wurtzite GaN (P6_3mc, No. 186), Be_Ga, charge -1, C3v symmetry, local vibrational mode: the highest of 2, 2-fold degenerate, in a phonon gap by r2SCAN => fractional contribution of the defect's beryllium atom to the kinetic energy of the mode 0.29, mode kinetic energy fraction on N at 1.82 Å from the defect Be atom (higher value of 2 such neighbors) 0.17, kinetic energy distribution (KED) fraction for the more weakly contributing of 2 N atoms located 1.82 Å from the defect Be 0.16, mode kinetic energy fraction on N at 1.83 Å from the defect Be atom (higher value of 2 such neighbors) 0.16, kinetic energy distribution (KED) fraction for the more weakly contributing of 2 N atoms located 1.83 Å from the defect Be 0.03
zinc-blende InP (F-43m), Mg on In's site next to P on In's site, charge 0, C1 symmetry, local vibrational mode: the highest of 12 found about its light atoms by r2SCAN (remark: further local modes may be missing) => fractional contribution of the defect's phosphorus atom to the kinetic energy of the mode 0.53, E_kin(atom)/E_kin(mode) for one P at 2.25 Å from the defect P 0.27, E_kin(atom)/E_kin(mode) for one P at 2.30 Å from the defect P 0.07, E_kin(atom)/E_kin(mode) for one P at 2.31 Å from the defect P 0.05, displacement angle θ relative to ⟨111⟩ (defect P) 15 deg